Simulation summary

compound & symmetry & system & method & remark & highest zone-center phonon frequency [cm⁻¹] \\
\hline
hcp Rh & P63/mmc & - & DFT (PBEsol) & without LO-TO splitting & 255 \\
NaCuSe & P63/mmc & - & DFT (PBEsol) & without LO-TO splitting & 212 \\
cubic Gd$_3$GaO & Pm$\bar{3}$m, No. 221 & under uniaxial strain of -3.6% in the [001] direction, other dimensions fixed & r2SCAN meta-GGA & not the ground state; without LO-TO splitting & 449 \\
CaBiSe3 & C2/m & on the lattice of BaBiSe3 & HSE06 hybrid DFT & without LO-TO splitting & 235 \\
Cd5S3Se2 & I-4m2 & +1% uniaxial strain along [001] & r2SCAN meta-GGA & without LO-TO splitting & 282 \\
monoclinic InGa$_3$Al$_2$As$_6$ & Cm, No. 8 & - & PET-OMAD-S (machine-learned potential) & without LO-TO splitting & 350 \\
hexagonal ordered BCl$_{1.5}$I$_{1.5}$ & P$\bar{6}$, No. 174 & under 1.5 GPa pressure & DFT-LDA & without LO-TO splitting & 928 \\
tetragonal Si$_5$C$_3$Ge$_2$ & I$\bar{4}$m2, No. 119 & - & DFT (PBEsol) & without LO-TO splitting & 722 \\
cubic ScRhZn$_4$ & F$\bar{4}$3m, No. 216 & - & r2SCAN meta-GGA & without LO-TO splitting & 342 \\
monoclinic ordered Sn$_{0.5}$Ge$_{1.5}$C & Cm, No. 8 & - & DFT-LDA & without LO-TO splitting & 1026 \\
cubic TiNiCo$_4$ & F$\bar{4}$3m, No. 216 & - & r2SCAN meta-GGA & doubtful; without LO-TO splitting & 388 \\
rhombohedral CuAlTe$_2$ & R3m, No. 160 & ε_[1$\bar{1}$00] = +1.5%, uniaxial & r2SCAN meta-GGA & without LO-TO splitting & 371 \\
Cd2Pb2S3Se & Pmm2 & - & DFT (PBEsol) & without LO-TO splitting & 254 \\
CdZn4Se4Te & Imm2 & at 1.5 GPa & r2SCAN meta-GGA & without LO-TO splitting & 234 \\
orthorhombic Pb$_2$Mg$_2$S$_3$Se & Pmm2, No. 25 & - & DFT (PBEsol) & without LO-TO splitting & 327 \\
InHBr & Immm & - & DFT (PBEsol) & without LO-TO splitting & 4123 \\
monoclinic InAl$_3$N$_2$Sb$_2$ & Cm, No. 8 & - & r2SCAN meta-GGA & without LO-TO splitting & 823 \\
tetragonal CsRbH$_2$I$_4$ & I422, No. 97 & - & r2SCAN meta-GGA & without LO-TO splitting & 759 \\
monoclinic Sb$_4$S$_4$I$_3$Cl & Cm, No. 8 & in the unit cell of Sb$_4$Se$_4$I$_3$Cl & r2SCAN+D3(BJ) & doubtful: the cells may differ in a second way, such as a distortion that only some of them made, so their differences needn't come from the stated change; without LO-TO splitting & 271 \\
tetragonal ZrCu$_3$S$_4$ & I$\bar{4}$2m, No. 121 & - & DFT (PBEsol) & without LO-TO splitting & 357 \\
β1-Cu$_3$Al & - & ε_[001] = +2%, uniaxial & PET-OMAD-S (machine-learned potential) & without LO-TO splitting & 291 \\
trigonal In$_4$B$_2$As$_3$Sb$_3$ & P3m1, No. 156 & in the unit cell of Ga$_4$B$_2$As$_3$Sb$_3$ & DFT (PBEsol) & without LO-TO splitting & 648 \\
orthorhombic TaRh$_2$B$_4$ & Immm, No. 71 & - & PET-OMat-S (machine-learned potential) & without LO-TO splitting & 714 \\
Mg4CdS5 & I-4m2 & - & DFT (PBEsol) & without LO-TO splitting & 399 \\